When the O–O complex (O<sub>i</sub>–O<sub>i</sub>) in monoclinic HfO<sub>2</sub> [P2<sub>1</sub>/c] (spin-1/2 center with charge +1 and roughly C1 symmetry) is calculated with DD-PBE0 on HSE06 geometries, the combined contribution of all hafnium atoms to the net spin magnetisation is -0.02 electrons and the combined contribution of all oxygen atoms to the net spin magnetisation is 1.02 electrons.